DFT results

DFT (r2SCAN) predicts that the F-decorated Σ13(431)/[-111] STGB in bcc-Mo (interstitial, 0.99 solute atoms per nm²) has a shortest fluorine-molybdenum distance of 2.14 Å, a Bader-analysis charge state of the fluorine solute (negative = electrons gained) of -0.82 e and a change in grain boundary normal expansion with respect to the clean boundary of 0.07 Å.